When the (11-20) face of Sn₂Ge₃SeTe₄ (space group No. 160) (thickness t = 4.3 Å) is calculated with DFT-r2SCAN, the E_surf is 0.20 J/m^2.